DFT results

Calculations on AlBiO4 in P3121 with hybrid DFT (HSE06) yield a computed band gap of 2.89 eV.